calcium pyrovanadate in C2/m, #12
functional: r2SCAN meta-GGA
net magnetization: 0.00 μ_B/atom

As2Pd7Sc in I4/mmm, #139
functional: r2SCAN meta-GGA
net magnetization: 0.00 μ_B/atom

VWSe2S2 in P-6m2
functional: r2SCAN meta-GGA
remark: the magnetic order is undecided
net magnetization: 0.17 μ_B/atom

Cd7Cu16NiS16Sn8Te16 in Fmm2, #42
functional: r2SCAN+rVV10
remark: the magnetic order is undecided
net magnetization: 0.00 μ_B/atom

As4In2O16Sr3 in P2_1/c, #14
functional: HSE06 hybrid DFT
net magnetization: 0.00 μ_B/atom

La3O10ReTa in Cm, #8
functional: r2SCAN meta-GGA
net magnetization: 0.00 μ_B/atom

NaSr5Tl6 in Immm, #71
functional: r2SCAN meta-GGA
net magnetization: 0.00 μ_B/atom

PtIn16Nb15O48 in R3
functional: r2SCAN+rVV10
net magnetization: 0.00 μ_B/atom

La4S3Te in R-3m, #166
functional: r2SCAN meta-GGA
net magnetization: 0.00 μ_B/atom

Rh2O3(II)-type Fe2O3 in Pbcn
functional: r2SCAN+U
net magnetization: 0.00 μ_B/atom
expt.: Fe2O3 (γ (maghemite), cubic): saturation moment per atom = 0.48 μB

Nb2BC in Cmcm
functional: r2SCAN+rVV10
net magnetization: 0.00 μ_B/atom

V7W in R-3m, #166
functional: r2SCAN meta-GGA
remark: the magnetic order is undecided
net magnetization: 0.00 μ_B/atom